Calculated properties

According to transition-state theory with Eckart tunneling on r²SCAN-D4//ωB97X-D3(BJ), the gas-phase protolytic release of cyclopentadiene from CpRu(CO)2Et by PH3, leaving Ru(C2H5)(PH2)(CO)2 (remark: the same calculation in ωB97M-V missed its lab check on rates) has a base-10 logarithm of the limiting high-pressure rate constant k∞ in cm³ molecule⁻¹ s⁻¹ at 100 °C of -29.9, a base-10 logarithm of the limiting high-pressure rate constant k∞ in cm³ molecule⁻¹ s⁻¹ at 200 °C of -26.2, a base-10 logarithm of the limiting high-pressure rate constant k∞ in cm³ molecule⁻¹ s⁻¹ at 300 °C of -24.0 and a base-10 logarithm of the limiting high-pressure rate constant k∞ in cm³ molecule⁻¹ s⁻¹ at 400 °C of -22.4.
At the transition-state theory with Eckart tunneling on PW6B95-D3(BJ)//ωB97X-D3(BJ) level, the gas-phase reaction Si(CH3)3(N(CH3)2) + SiCl(OSiH3)3 → SiCl(CH3)3 + Si(OSiH3)3(N(CH3)2) (second reactant: a molecular model of a chloride; surface modeled: silica) (remark: not checked against measurements; part of the path wasn't followed, so the barrier may be higher) shows a base-10 logarithm of the limiting high-pressure rate constant k∞ in cm³ molecule⁻¹ s⁻¹ at 100 °C of -30.9, a base-10 logarithm of the limiting high-pressure rate constant k∞ in cm³ molecule⁻¹ s⁻¹ at 200 °C of -28.2, a base-10 logarithm of the limiting high-pressure rate constant k∞ in cm³ molecule⁻¹ s⁻¹ at 300 °C of -26.5 and a base-10 logarithm of the limiting high-pressure rate constant k∞ in cm³ molecule⁻¹ s⁻¹ at 400 °C of -25.2.